Relaxed structures from a DFT study of B in place of Ga paired with Sc in place of Ga at the 180° domain wall on (21-30) in wurtzite GaN

They can include metastable forms and reference structures, such as a clean host or a free molecule. Learned potentials proposed many of the starting structures, and made any amorphous part.

The defect with the wall at one place (BGa106N108Sc), relaxed in r2SCAN+rVV10:
216
Lattice="10.3488 0 0 0 8.4054 0 -0.0001 2.9988 28.1843" pbc="T T T"
N 2.78 0.245 0.384
N 7.955 0.244 0.38
Ga 4.756 0.262 0.392
Ga 9.931 0.262 0.385
N 0.191 2.034 0.734
Ga 2.168 2.015 0.739
N 5.367 2.034 0.739
Ga 7.343 2.014 0.737
N 2.775 5.659 1.437
Ga 4.755 5.664 1.449
N 7.949 5.658 1.434
Ga 9.93 5.664 1.444
Ga 2.147 7.446 1.743
Ga 7.321 7.445 1.741
N 0.207 7.456 1.75
N 5.381 7.455 1.757
Ga 4.732 2.652 2.446
N 7.963 2.653 2.449
Ga 9.906 2.652 2.442
N 2.789 2.654 2.452
N 0.203 4.445 2.798
N 5.377 4.446 2.804
Ga 2.147 4.451 2.793
Ga 7.321 4.45 2.79
N 2.784 8.056 3.486
Ga 4.731 8.059 3.494
N 7.957 8.056 3.483
Ga 9.905 8.06 3.485
Ga 2.146 1.449 3.839
Ga 7.32 1.449 3.837
N 0.197 1.454 3.835
N 5.371 1.454 3.84
N 2.783 5.05 4.533
Ga 4.731 5.051 4.538
N 7.958 5.05 4.53
Ga 9.906 5.051 4.531
N 0.197 6.854 4.862
Ga 2.148 6.854 4.872
N 5.37 6.854 4.878
Ga 7.32 6.854 4.869
N 2.782 2.052 5.574
Ga 4.732 2.052 5.574
N 7.957 2.052 5.57
Ga 9.907 2.053 5.569
N 0.195 3.854 5.918
Ga 2.145 3.854 5.922
N 5.37 3.854 5.926
Ga 7.32 3.854 5.919
N 2.784 7.454 6.61
Ga 4.732 7.454 6.615
N 7.955 7.454 6.605
Ga 9.905 7.456 6.593
N 0.195 0.847 6.952
Ga 2.145 0.85 6.961
Ga 7.317 0.85 6.955
N 5.368 0.851 6.963
N 2.781 4.454 7.661
Ga 4.731 4.454 7.663
N 7.957 4.454 7.656
Ga 9.909 4.457 7.654
N 0.195 6.266 7.977
Ga 2.143 6.259 7.998
N 5.366 6.258 8.009
Ga 7.315 6.256 7.994
N 2.78 1.446 8.697
N 7.954 1.447 8.688
Ga 9.904 1.446 8.683
Ga 4.728 1.453 8.696
N 0.197 3.236 9.027
Ga 2.144 3.247 9.043
Ga 7.31 3.245 9.033
N 5.363 3.253 9.053
N 2.786 6.862 9.739
N 7.96 6.866 9.726
Ga 9.904 6.873 9.711
Ga 4.733 6.855 9.754
N 0.194 8.673 10.097
Ga 2.14 8.659 10.097
N 5.37 8.656 10.085
Ga 7.311 8.657 10.082
N 7.963 3.843 10.766
N 2.788 3.85 10.785
Ga 4.73 3.865 10.798
Ga 9.902 3.851 10.753
N 0.175 5.627 11.008
Ga 2.145 5.641 11.084
N 5.384 5.649 11.112
Ga 7.359 5.638 11.083
N 2.777 9.277 11.808
Ga 4.758 9.293 11.8
N 7.934 9.28 11.79
Ga 9.913 9.351 11.808
Ga 7.336 2.65 12.144
Ga 2.154 2.646 12.16
N 0.173 2.724 12.194
N 5.364 2.661 12.159
N 2.247 6.241 12.927
Sc 0.15 6.222 12.987
Ga 5.449 6.246 12.957
N 7.502 6.215 12.951
Ga 2.853 8.008 13.281
N 4.846 8.028 13.279
Ga 8.009 8.046 13.289
N 9.981 8.142 13.297
N 2.24 3.236 14.005
Ga 5.426 3.265 14.005
N 7.425 3.254 13.994
Ga 0.27 3.254 14.101
Ga 2.793 5.044 14.33
N 4.761 5.05 14.315
Ga 8.087 5.016 14.384
N 10.047 5.039 14.673
Ga 0.29 8.582 15.028
N 2.228 8.635 14.997
Ga 5.447 8.629 15.007
N 7.4 8.625 15.022
Ga 2.875 2.021 15.347
N 4.821 2.026 15.347
Ga 8.039 2.022 15.345
N 9.981 1.97 15.388
N 1.952 5.627 16.043
Ga 5.428 5.644 16.042
N 7.352 5.641 16.046
B 0.263 5.593 16.073
N 10.071 7.169 16.335
Ga 2.787 7.391 16.378
N 4.754 7.424 16.374
Ga 8.093 7.385 16.37
N 2.224 2.634 17.07
Ga 0.282 2.691 17.059
Ga 5.454 2.658 17.076
N 7.415 2.667 17.072
N 10.077 4.597 17.268
N 4.758 4.446 17.402
Ga 2.792 4.456 17.391
Ga 8.092 4.471 17.386
Ga 0.277 7.994 18.062
N 2.22 8.041 18.109
Ga 5.451 8.037 18.086
N 7.414 8.038 18.078
Ga 2.866 9.839 18.445
N 4.821 9.84 18.444
Ga 8.042 9.843 18.437
N 9.994 9.835 18.408
Ga 5.449 5.04 19.124
N 7.411 5.042 19.119
Ga 0.285 5.076 19.091
N 2.228 5.05 19.146
Ga 2.872 6.845 19.49
N 4.823 6.844 19.485
Ga 8.036 6.846 19.484
N 9.982 6.856 19.489
Ga 0.281 10.435 20.155
N 2.23 10.444 20.177
Ga 5.457 10.442 20.177
N 7.406 10.442 20.173
Ga 2.868 3.841 20.516
N 4.82 3.84 20.516
Ga 8.043 3.841 20.507
N 9.994 3.845 20.47
Ga 0.282 7.45 21.213
N 2.231 7.446 21.22
Ga 5.455 7.445 21.218
N 7.402 7.446 21.216
Ga 2.868 9.247 21.565
N 4.817 9.246 21.566
Ga 8.043 9.246 21.562
N 9.992 9.252 21.557
Ga 0.279 4.441 22.225
N 2.229 4.441 22.249
N 7.407 4.442 22.244
Ga 5.456 4.441 22.25
Ga 2.867 6.242 22.602
N 4.817 6.241 22.603
Ga 8.043 6.242 22.598
N 9.992 6.241 22.594
Ga 0.28 9.849 23.293
N 2.23 9.848 23.299
Ga 5.454 9.847 23.3
N 7.404 9.847 23.296
Ga 2.869 3.245 23.635
N 4.818 3.245 23.64
Ga 8.045 3.244 23.631
N 9.993 3.249 23.625
Ga 0.281 6.844 24.328
N 2.23 6.842 24.335
Ga 5.455 6.846 24.334
N 7.405 6.842 24.332
Ga 2.87 8.641 24.679
N 4.817 8.645 24.687
Ga 8.045 8.641 24.676
N 9.993 8.645 24.68
Ga 0.28 3.846 25.369
N 2.224 3.85 25.369
Ga 5.455 3.845 25.378
N 7.399 3.849 25.365
Ga 2.87 5.643 25.726
N 4.812 5.641 25.721
Ga 8.044 5.642 25.724
N 9.987 5.642 25.716
N 2.22 9.246 26.415
N 7.395 9.245 26.413
Ga 0.281 9.255 26.422
Ga 5.455 9.255 26.427
Ga 2.846 11.037 26.723
N 4.827 11.042 26.735
Ga 8.021 11.037 26.719
N 10.001 11.043 26.726
Ga 0.259 6.28 27.429
N 2.236 6.262 27.434
Ga 5.433 6.28 27.433
N 7.41 6.261 27.432
Ga 2.846 8.034 27.78
Ga 8.02 8.033 27.777
N 4.822 8.051 27.788
N 9.996 8.05 27.783

The defect with the wall at one place (BGa106N108Sc), relaxed in r2SCAN+rVV10:
216
Lattice="10.3488 0 0 0 8.4054 0 -0.0001 2.9988 28.1843" pbc="T T T"
N 2.78 0.245 0.383
N 7.954 0.244 0.381
Ga 4.755 0.262 0.391
Ga 9.93 0.262 0.385
N 0.191 2.034 0.735
Ga 2.168 2.015 0.739
N 5.367 2.034 0.738
Ga 7.343 2.014 0.738
N 2.775 5.659 1.435
Ga 4.755 5.664 1.448
N 7.949 5.658 1.434
Ga 9.929 5.664 1.444
Ga 2.146 7.446 1.742
Ga 7.321 7.445 1.743
N 0.206 7.456 1.751
N 5.381 7.455 1.757
Ga 4.732 2.652 2.446
Ga 9.906 2.652 2.443
N 2.789 2.654 2.451
N 7.963 2.653 2.451
N 0.203 4.446 2.798
N 5.377 4.446 2.802
Ga 2.147 4.451 2.791
Ga 7.321 4.451 2.791
N 2.784 8.056 3.484
Ga 4.732 8.059 3.494
N 7.957 8.055 3.486
Ga 9.906 8.06 3.487
Ga 2.146 1.449 3.838
Ga 7.321 1.448 3.839
N 0.197 1.454 3.836
N 5.371 1.453 3.84
N 2.784 5.051 4.53
Ga 4.732 5.052 4.536
N 7.958 5.05 4.53
Ga 9.906 5.052 4.531
N 0.197 6.854 4.865
Ga 2.148 6.855 4.871
N 5.371 6.854 4.878
Ga 7.322 6.854 4.874
N 2.784 2.053 5.572
Ga 4.734 2.051 5.575
N 7.958 2.051 5.574
Ga 9.908 2.053 5.57
N 0.197 3.854 5.917
Ga 2.146 3.854 5.918
N 5.371 3.853 5.923
Ga 7.321 3.854 5.92
N 2.785 7.455 6.607
Ga 4.735 7.454 6.615
N 7.956 7.452 6.613
Ga 9.906 7.456 6.598
N 0.196 0.848 6.955
Ga 2.146 0.85 6.957
Ga 7.319 0.849 6.961
N 5.37 0.851 6.964
N 2.781 4.456 7.656
Ga 4.731 4.454 7.658
N 7.96 4.453 7.656
Ga 9.91 4.457 7.652
N 0.194 6.266 7.984
Ga 2.144 6.261 7.995
N 5.372 6.254 8.006
Ga 7.322 6.253 8.007
N 2.784 1.449 8.694
Ga 4.734 1.449 8.701
N 7.956 1.447 8.698
Ga 9.907 1.445 8.69
N 0.196 3.24 9.026
Ga 2.143 3.249 9.036
N 5.368 3.254 9.045
Ga 7.315 3.251 9.037
N 2.795 6.865 9.728
Ga 4.743 6.859 9.742
Ga 9.902 6.869 9.721
N 7.95 6.848 9.75
N 0.191 8.675 10.101
Ga 2.141 8.66 10.082
N 5.372 8.659 10.093
Ga 7.319 8.652 10.087
N 2.796 3.848 10.773
Ga 4.738 3.846 10.788
N 7.953 3.851 10.771
Ga 9.898 3.856 10.751
N 0.224 5.626 11.018
Ga 2.148 5.642 11.079
N 5.364 5.651 11.146
Ga 7.325 5.646 11.159
N 7.956 9.248 11.832
N 2.797 9.276 11.814
Ga 4.741 9.265 11.837
Ga 9.894 9.319 11.842
Ga 7.342 2.641 12.14
Ga 2.144 2.658 12.141
N 5.366 2.646 12.151
N 0.158 2.719 12.181
N 7.994 6.226 12.875
Sc 10.106 6.234 12.938
N 2.667 6.261 12.851
Ga 4.692 6.269 12.852
N 5.356 8.03 13.189
Ga 7.353 8.002 13.191
Ga 2.172 8.092 13.186
N 0.204 8.174 13.203
N 2.222 3.222 13.994
Ga 5.422 3.278 13.988
N 7.421 3.258 13.986
Ga 0.26 3.25 14.085
N 4.723 5.027 14.341
Ga 2.735 5.019 14.372
Ga 8.084 5.008 14.391
N 10.086 5.038 14.678
N 2.249 8.643 15.041
Ga 5.422 8.634 15.039
N 7.416 8.621 15.035
Ga 0.271 8.593 15.08
Ga 2.88 2.021 15.344
N 4.821 2.034 15.338
Ga 8.028 2.013 15.333
N 9.966 1.976 15.381
Ga 5.427 5.64 16.023
N 7.351 5.64 16.035
B 0.27 5.583 16.072
N 1.943 5.631 16.057
N 10.063 7.166 16.337
Ga 2.793 7.391 16.38
N 4.753 7.414 16.377
Ga 8.091 7.386 16.36
N 2.223 2.639 17.068
Ga 0.28 2.693 17.055
Ga 5.455 2.661 17.072
N 7.413 2.667 17.066
N 10.074 4.595 17.27
N 4.762 4.449 17.4
Ga 2.798 4.454 17.401
Ga 8.09 4.469 17.382
Ga 0.277 7.992 18.067
N 2.22 8.038 18.113
Ga 5.454 8.034 18.089
N 7.415 8.034 18.077
Ga 2.864 9.838 18.441
N 4.82 9.839 18.438
Ga 8.041 9.841 18.431
N 9.994 9.835 18.404
Ga 5.45 5.04 19.122
N 7.411 5.041 19.116
Ga 0.284 5.073 19.093
N 2.227 5.051 19.15
Ga 2.872 6.845 19.493
N 4.823 6.843 19.485
Ga 8.035 6.845 19.483
N 9.981 6.853 19.49
Ga 0.281 10.435 20.152
N 2.23 10.443 20.174
Ga 5.456 10.441 20.173
N 7.406 10.44 20.169
Ga 2.868 3.839 20.517
N 4.82 3.84 20.514
Ga 8.042 3.84 20.504
N 9.993 3.843 20.471
Ga 0.281 7.449 21.215
N 2.231 7.446 21.222
Ga 5.455 7.444 21.218
N 7.402 7.445 21.215
Ga 2.867 9.247 21.564
N 4.817 9.246 21.563
Ga 8.042 9.246 21.559
N 9.992 9.251 21.555
Ga 0.278 4.44 22.225
N 2.228 4.441 22.249
Ga 5.456 4.44 22.248
N 7.407 4.441 22.241
Ga 2.867 6.241 22.603
N 4.817 6.24 22.602
Ga 8.043 6.241 22.598
N 9.992 6.24 22.594
Ga 0.279 9.849 23.292
N 2.229 9.847 23.298
Ga 5.453 9.847 23.298
N 7.404 9.847 23.294
Ga 2.868 3.244 23.635
N 4.817 3.245 23.639
Ga 8.044 3.244 23.63
N 9.992 3.249 23.625
Ga 0.28 6.844 24.328
N 2.229 6.841 24.335
Ga 5.455 6.845 24.333
N 7.404 6.841 24.331
Ga 2.869 8.641 24.678
N 4.817 8.644 24.685
Ga 8.044 8.641 24.675
N 9.992 8.645 24.678
Ga 0.279 3.845 25.369
N 2.223 3.85 25.368
Ga 5.454 3.844 25.377
N 7.399 3.849 25.364
Ga 2.869 5.642 25.726
N 4.812 5.641 25.721
Ga 8.044 5.642 25.724
N 9.986 5.641 25.717
N 2.22 9.246 26.414
N 7.394 9.245 26.412
Ga 0.28 9.255 26.422
Ga 5.455 9.255 26.426
Ga 2.846 11.037 26.722
N 4.827 11.042 26.734
Ga 8.02 11.036 26.719
N 10 11.043 26.726
Ga 0.259 6.28 27.429
N 2.235 6.262 27.433
Ga 5.433 6.28 27.432
N 7.41 6.26 27.432
Ga 2.845 8.034 27.778
Ga 8.02 8.033 27.777
N 4.822 8.05 27.787
N 9.995 8.051 27.783

The defect with the wall at one place (BGa106N108Sc), relaxed in r2SCAN+rVV10:
216
Lattice="10.3488 0 0 0 8.4054 0 -0.0001 2.9988 28.1843" pbc="T T T"
N 2.784 0.244 0.387
N 7.958 0.243 0.381
Ga 4.76 0.263 0.393
Ga 9.935 0.262 0.387
N 0.194 2.034 0.737
Ga 2.171 2.014 0.741
N 5.37 2.035 0.739
Ga 7.348 2.014 0.738
N 2.777 5.658 1.439
Ga 4.757 5.664 1.45
N 7.951 5.657 1.435
Ga 9.932 5.664 1.447
Ga 2.148 7.445 1.746
Ga 7.323 7.445 1.742
N 0.208 7.456 1.755
N 5.383 7.455 1.759
Ga 4.733 2.653 2.446
Ga 9.907 2.652 2.445
N 2.79 2.653 2.454
N 7.964 2.652 2.451
N 0.203 4.446 2.803
N 5.377 4.446 2.805
Ga 2.147 4.451 2.794
Ga 7.322 4.45 2.792
N 2.783 8.055 3.49
Ga 4.731 8.059 3.495
N 7.957 8.055 3.486
Ga 9.905 8.06 3.491
Ga 2.145 1.449 3.841
Ga 7.319 1.448 3.839
N 0.195 1.454 3.84
N 5.37 1.453 3.841
N 7.956 5.05 4.532
N 2.781 5.05 4.535
Ga 4.729 5.051 4.538
Ga 9.904 5.052 4.537
N 0.194 6.854 4.874
Ga 2.145 6.854 4.877
N 5.368 6.854 4.878
Ga 7.319 6.853 4.873
N 2.779 2.052 5.576
Ga 4.729 2.052 5.574
N 7.954 2.051 5.573
Ga 9.904 2.053 5.574
N 0.192 3.855 5.926
Ga 2.141 3.855 5.925
N 5.366 3.853 5.925
Ga 7.317 3.853 5.921
N 2.778 7.454 6.616
Ga 4.728 7.454 6.614
N 7.951 7.454 6.611
Ga 9.901 7.456 6.608
N 0.19 0.85 6.961
Ga 7.313 0.85 6.958
Ga 2.139 0.85 6.962
N 5.364 0.85 6.962
N 2.773 4.455 7.664
Ga 4.724 4.454 7.659
N 7.951 4.453 7.658
Ga 9.901 4.457 7.662
N 0.186 6.265 8
Ga 2.135 6.259 8.008
N 5.362 6.256 8.005
Ga 7.313 6.255 8.001
Ga 4.724 1.449 8.696
N 7.948 1.449 8.693
Ga 9.897 1.448 8.694
N 2.774 1.45 8.698
N 0.185 3.243 9.044
Ga 7.309 3.249 9.042
Ga 2.135 3.25 9.049
N 5.361 3.251 9.044
N 2.773 6.864 9.748
Ga 4.722 6.859 9.739
N 7.944 6.854 9.74
Ga 9.899 6.865 9.741
N 0.18 8.678 10.106
Ga 2.129 8.666 10.09
N 5.361 8.66 10.087
Ga 7.31 8.658 10.081
N 2.776 3.841 10.786
Ga 4.721 3.847 10.777
N 7.939 3.847 10.778
Ga 9.89 3.858 10.769
N 0.206 5.635 11.073
Ga 2.139 5.64 11.114
Ga 7.286 5.646 11.117
N 5.333 5.652 11.13
N 2.778 9.279 11.822
Ga 4.722 9.26 11.825
N 7.948 9.26 11.819
Ga 9.894 9.309 11.848
N 5.367 2.649 12.169
Ga 7.312 2.648 12.179
N 0.181 2.719 12.22
Ga 2.126 2.668 12.193
N 2.717 6.231 12.903
Ga 4.688 6.249 12.879
N 7.894 6.234 12.858
Sc 9.953 6.221 12.979
N 5.323 8.04 13.182
Ga 7.309 8.031 13.162
N 0.197 8.14 13.197
Ga 2.169 8.068 13.181
N 7.949 3.245 13.894
N 2.753 3.272 13.914
Ga 4.732 3.272 13.879
Ga 9.933 3.281 13.994
N 5.322 5.042 14.23
Ga 7.3 5.01 14.216
Ga 2.115 5.028 14.329
N 0.151 5.04 14.613
N 2.249 8.636 15.035
Ga 5.42 8.637 15.031
N 7.412 8.599 15.019
Ga 0.28 8.59 15.07
Ga 2.855 1.998 15.383
N 4.834 2.018 15.361
Ga 8.004 1.97 15.369
N 9.979 1.951 15.404
N 7.375 5.634 16.04
B 0.356 5.596 16.112
Ga 5.425 5.651 16.073
N 2.01 5.671 16.163
N 10.093 7.158 16.331
Ga 8.12 7.358 16.334
Ga 2.824 7.414 16.396
N 4.767 7.422 16.379
Ga 0.297 2.695 17.039
N 2.233 2.649 17.081
Ga 5.471 2.659 17.063
N 7.424 2.668 17.069
N 10.103 4.597 17.246
Ga 8.123 4.471 17.346
N 4.777 4.439 17.408
Ga 2.831 4.453 17.427
Ga 0.295 8 18.064
Ga 5.481 8.041 18.09
N 7.441 8.032 18.059
N 2.237 8.055 18.126
N 4.839 9.842 18.44
Ga 8.062 9.838 18.43
N 10.012 9.841 18.404
Ga 2.884 9.845 18.456
Ga 5.48 5.039 19.127
N 7.439 5.036 19.099
Ga 0.302 5.073 19.087
N 2.244 5.051 19.168
Ga 2.89 6.848 19.495
N 4.844 6.843 19.48
Ga 8.055 6.843 19.471
N 10.001 6.854 19.484
Ga 0.298 10.437 20.151
N 2.247 10.45 20.184
Ga 5.474 10.442 20.174
N 7.423 10.439 20.166
Ga 2.886 3.843 20.53
N 4.839 3.841 20.516
Ga 8.06 3.84 20.496
N 10.011 3.846 20.466
Ga 0.298 7.449 21.211
N 2.247 7.448 21.225
Ga 5.471 7.445 21.216
N 7.419 7.443 21.207
Ga 2.883 9.248 21.568
N 4.833 9.246 21.564
Ga 8.059 9.245 21.556
N 10.008 9.251 21.554
Ga 0.293 4.441 22.224
N 7.423 4.441 22.236
N 2.242 4.443 22.258
Ga 5.473 4.441 22.251
Ga 2.881 6.243 22.606
N 4.831 6.242 22.601
Ga 8.057 6.242 22.593
N 10.006 6.242 22.592
Ga 0.292 9.849 23.292
N 2.242 9.848 23.302
Ga 5.467 9.847 23.299
N 7.417 9.846 23.292
Ga 2.881 3.244 23.64
N 4.83 3.245 23.639
Ga 8.057 3.244 23.627
N 10.005 3.249 23.623
Ga 0.291 6.845 24.328
N 2.24 6.842 24.338
Ga 5.467 6.846 24.333
N 7.416 6.841 24.328
Ga 2.88 8.642 24.681
N 4.828 8.645 24.686
Ga 8.055 8.641 24.674
N 10.003 8.646 24.679
Ga 0.289 3.845 25.369
N 2.233 3.85 25.372
Ga 5.465 3.844 25.379
N 7.409 3.849 25.362
Ga 2.878 5.642 25.729
N 4.821 5.642 25.721
Ga 8.053 5.642 25.722
N 9.995 5.642 25.716
N 2.228 9.245 26.417
N 7.403 9.244 26.411
Ga 0.288 9.255 26.423
Ga 5.463 9.255 26.428
Ga 2.853 11.037 26.725
N 4.835 11.043 26.736
Ga 8.028 11.036 26.718
N 10.008 11.043 26.728
Ga 0.265 6.28 27.43
N 2.242 6.261 27.436
Ga 5.439 6.281 27.433
N 7.416 6.259 27.431
Ga 2.851 8.033 27.781
Ga 8.026 8.032 27.777
N 4.827 8.051 27.789
N 10.002 8.051 27.785

The defect with the wall at one place (BGa106N108Sc), relaxed in r2SCAN+rVV10:
216
Lattice="10.3488 0 0 0 8.4054 0 -0.0001 2.9988 28.1843" pbc="T T T"
N 2.784 0.244 0.386
N 7.958 0.243 0.381
Ga 4.76 0.262 0.393
Ga 9.934 0.262 0.387
N 0.194 2.034 0.736
Ga 2.171 2.014 0.74
N 5.37 2.034 0.739
Ga 7.347 2.013 0.738
N 2.777 5.657 1.439
Ga 4.757 5.663 1.45
N 7.951 5.656 1.435
Ga 9.932 5.663 1.446
Ga 2.149 7.445 1.745
Ga 7.324 7.444 1.742
N 0.208 7.455 1.754
N 5.383 7.455 1.758
Ga 4.734 2.651 2.447
Ga 9.908 2.651 2.445
N 2.79 2.652 2.454
N 7.965 2.651 2.452
N 0.203 4.445 2.803
Ga 2.148 4.45 2.795
N 5.378 4.445 2.805
Ga 7.323 4.449 2.792
N 2.784 8.054 3.489
Ga 4.732 8.058 3.495
N 7.958 8.053 3.486
Ga 9.906 8.058 3.491
Ga 2.146 1.448 3.841
Ga 7.321 1.447 3.84
N 0.197 1.453 3.84
N 5.371 1.452 3.841
N 2.783 5.048 4.536
Ga 4.731 5.05 4.539
N 7.957 5.048 4.533
Ga 9.906 5.05 4.537
N 0.196 6.853 4.873
Ga 2.147 6.853 4.876
N 5.37 6.853 4.878
Ga 7.321 6.852 4.874
Ga 4.732 2.05 5.576
N 7.956 2.049 5.575
N 2.782 2.05 5.576
Ga 9.906 2.051 5.575
N 0.194 3.853 5.926
Ga 2.144 3.853 5.925
N 5.369 3.851 5.926
Ga 7.319 3.851 5.923
N 2.781 7.452 6.615
Ga 4.731 7.452 6.614
N 7.954 7.452 6.612
Ga 9.904 7.454 6.606
N 0.193 0.848 6.962
Ga 2.143 0.849 6.963
N 5.367 0.848 6.965
Ga 7.317 0.848 6.963
N 2.777 4.453 7.664
Ga 4.728 4.451 7.661
N 7.955 4.45 7.66
Ga 9.905 4.455 7.662
N 0.19 6.263 7.997
Ga 2.139 6.257 8.006
N 5.367 6.253 8.004
Ga 7.317 6.253 8.002
N 2.779 1.448 8.698
Ga 4.729 1.447 8.7
N 7.952 1.445 8.699
Ga 9.901 1.445 8.695
N 0.19 3.24 9.043
Ga 2.139 3.248 9.049
N 5.365 3.249 9.048
Ga 7.314 3.248 9.044
N 2.779 6.862 9.744
Ga 4.726 6.856 9.737
N 7.95 6.851 9.74
Ga 9.904 6.862 9.737
N 0.185 8.674 10.107
Ga 2.137 8.664 10.093
N 5.369 8.655 10.09
Ga 7.319 8.653 10.093
N 2.782 3.841 10.787
Ga 4.728 3.842 10.786
N 7.943 3.847 10.783
Ga 9.897 3.85 10.772
N 0.214 5.63 11.065
Ga 2.147 5.642 11.112
N 5.339 5.652 11.128
Ga 7.292 5.651 11.12
N 7.949 9.248 11.835
N 2.784 9.271 11.823
Ga 4.733 9.256 11.823
Ga 9.899 9.31 11.844
N 5.364 2.648 12.179
Ga 7.314 2.642 12.172
N 0.18 2.722 12.228
Ga 2.13 2.665 12.186
N 2.722 6.236 12.898
Ga 4.697 6.238 12.875
N 7.896 6.239 12.86
Sc 9.96 6.21 12.964
N 5.354 8.04 13.214
Ga 7.306 8.039 13.23
N 0.23 8.141 13.209
Ga 2.153 8.075 13.211
Ga 4.716 3.238 13.923
N 7.961 3.229 13.912
N 2.771 3.259 13.933
Ga 9.899 3.26 14.031
N 5.317 5.026 14.222
Ga 7.298 5.011 14.204
Ga 2.11 5.034 14.315
N 0.142 5.041 14.603
N 7.997 8.624 14.944
N 2.769 8.66 14.93
Ga 4.736 8.668 14.932
Ga 9.98 8.605 14.96
N 0.188 1.988 15.313
Ga 2.161 2.02 15.279
N 5.38 2.025 15.27
Ga 7.36 1.993 15.271
N 7.363 5.622 16.032
B 0.347 5.611 16.104
Ga 5.416 5.654 16.058
N 1.998 5.668 16.151
N 10.096 7.141 16.339
Ga 8.091 7.324 16.388
Ga 2.783 7.401 16.413
N 4.766 7.402 16.402
Ga 0.274 2.72 17.097
N 2.248 2.662 17.107
Ga 5.447 2.67 17.104
N 7.443 2.673 17.088
N 10.091 4.607 17.248
Ga 8.118 4.463 17.344
N 4.772 4.447 17.405
Ga 2.83 4.455 17.419
Ga 0.287 7.999 18.042
Ga 5.471 8.039 18.079
N 7.427 8.034 18.069
N 2.223 8.065 18.122
N 4.831 9.836 18.443
Ga 8.056 9.839 18.422
N 10 9.834 18.401
Ga 2.881 9.851 18.446
Ga 5.475 5.047 19.126
N 7.433 5.041 19.098
Ga 0.297 5.084 19.088
N 2.239 5.059 19.162
N 4.836 6.847 19.482
Ga 8.05 6.843 19.48
Ga 2.884 6.853 19.494
N 9.995 6.863 19.481
Ga 0.294 10.436 20.152
N 2.243 10.45 20.181
Ga 5.471 10.443 20.178
N 7.419 10.438 20.164
Ga 2.879 3.846 20.523
N 4.834 3.843 20.511
Ga 8.054 3.84 20.492
N 10.006 3.847 20.462
Ga 5.466 7.447 21.216
N 7.414 7.446 21.211
Ga 0.293 7.452 21.208
N 2.242 7.452 21.223
N 4.828 9.248 21.564
Ga 8.053 9.247 21.556
Ga 2.878 9.252 21.567
N 10.003 9.254 21.553
Ga 0.288 4.442 22.221
Ga 5.468 4.442 22.248
N 7.419 4.441 22.234
N 2.238 4.444 22.254
Ga 2.876 6.245 22.603
N 4.827 6.242 22.601
Ga 8.053 6.242 22.594
N 10.002 6.243 22.59
N 2.238 9.85 23.301
Ga 5.463 9.848 23.3
N 7.413 9.847 23.293
Ga 0.288 9.85 23.292
Ga 2.877 3.246 23.637
N 4.826 3.247 23.638
Ga 8.053 3.245 23.626
N 10.001 3.251 23.622
Ga 0.288 6.845 24.326
N 2.237 6.843 24.336
Ga 5.463 6.846 24.333
N 7.413 6.841 24.329
Ga 2.877 8.642 24.68
N 4.825 8.646 24.686
Ga 8.052 8.641 24.674
N 10 8.646 24.678
Ga 0.286 3.846 25.368
Ga 5.462 3.845 25.378
N 7.406 3.849 25.362
N 2.23 3.85 25.371
Ga 2.876 5.643 25.727
N 4.819 5.642 25.721
Ga 8.05 5.642 25.723
N 9.993 5.643 25.715
N 2.226 9.246 26.416
N 7.401 9.244 26.411
Ga 0.286 9.255 26.422
Ga 5.461 9.255 26.428
Ga 2.851 11.037 26.724
N 4.833 11.043 26.735
Ga 8.026 11.037 26.718
N 10.006 11.044 26.727
Ga 0.264 6.28 27.429
N 2.24 6.261 27.435
Ga 5.438 6.28 27.433
N 7.415 6.26 27.432
Ga 2.85 8.033 27.781
Ga 8.024 8.032 27.777
N 4.826 8.051 27.789
N 10 8.051 27.785
